{"compound": "TlCo2SbO6", "space_group": "No. 176", "system": "spin polarization neglected", "method": "DFT-r2SCAN", "volume per atom [Å3/atom]": 14.7}
{"compound": "Ba2SrSnN", "space_group": "No. 63", "method": "r2SCAN+rVV10", "volume per atom [Å3/atom]": 32.3}
{"compound": "Lu10Mn13C18", "space_group": "I-43m", "method": "DFT-r2SCAN", "volume per atom [Å3/atom]": 12.1}
{"compound": "PdBeP", "space_group": "P-62m", "method": "DFT-r2SCAN", "volume per atom [Å3/atom]": 13.0}